Q: What does DFT (PBEsol) give for a sheet of H2MnO2 (-1% biaxial strain in its plane)?
A: The net magnetic moment μ is 1.0 μB/atom.

Task: estimate the r2SCAN meta-GGA result for Co2NiAs2O8 in P21/c.
Answer: net magnetic moment μ 0.0 μB/atom